Calculated properties

PBEsol+DMFT gives Ru5Co [P-3m1] a largest persistent d-electron local moment in the paramagnet of 0.605 Bohr magnetons and a largest unscreened (instantaneous) d-shell local moment of 1.625 Bohr magnetons.

rMS-RPBEl gives Pt substituting for Cu (next to 4 Al, 1 Cu and 3 Ni) in Ni3Cu3Al2 [R3m] (1 in 12) (remark: doubtful: it includes the strain energy of another functional's geometry) a substitution energy of -0.95 eV.